B2 TiCu (Pm-3m) / r²SCAN / theoretical bandgap: 0.00 eV
NbAuAl (P63/mmc) / HISS / theoretical bandgap: 0.00 eV
LiGeNO (Pmmn) / HSE06 / theoretical bandgap: 3.39 eV
Zn2SnSiN4 (I-4) / PBEsol / theoretical bandgap: 1.43 eV
TaNbAu2 (P4/mmm) / TPSS / theoretical bandgap: 0.00 eV
Cs4TeSeS4 (Cm) / r2SCAN+D3(BJ)-ATM / theoretical bandgap: 1.47 eV
Pb2Mg2S3Se (R-3m), in the Pb2Cd2S3Se lattice / AM05 / theoretical bandgap: 0.69 eV
2H-WSe2, sheared by +3% between the [11-20] and [0001] axes / DD-r2SCANH / theoretical bandgap: 1.47 eV [expt.: unstrained WSe2 (P63/mmc): band gap = 1.2 eV (indirect)]
Na2CO3 (P6_3/mcm) / PBEsol / theoretical bandgap: 4.16 eV
YZn5 (F-43m) / HSE06 / theoretical bandgap: 0.00 eV
ZnAs2Te (R3m) / rev-vdW-DF2 / theoretical bandgap: 0.38 eV
Al2BAs3 (P3m1), (0001) biaxial strain, ε_∥ = +3%, ε_⊥ = 0 / PBEsol / theoretical bandgap: 0.19 eV
Pt7Ni (Fm-3m), ε_biax = +2% in the (001) plane / HSE06 / theoretical bandgap: 0.00 eV
stannite Ag2CdSnSe4, ε_biax = +3% in the (110) plane / r²SCAN (remark: doubtful: the gap is so narrow that the bands may be crossed or inverted) / theoretical bandgap: 0.06 eV
TiCoNiAl (F-43m) / HSE06 / theoretical bandgap: 0.00 eV
Zn6S5Se (P3m1) / B3PW91 / theoretical bandgap: 3.06 eV